DFT results

Within r2SCAN with HSE06 band edges, Mo in an interstitial position (Mo_i) in ordered AlSb0.125As0.875 [F-43m] (chemically ordered alloy) (remark: a lower state may be missing; a further charge may be stable) is found to have a lowest charge state that is stable of 0.00 e.